DFT results

alpha-LiGaO2 (R-3m)
functional: r²SCAN+rVV10
bulk modulus K: 145 GPa

ZrTaS4 (P2/m, No. 10)
functional: r²SCAN+D4
bulk modulus K: 39 GPa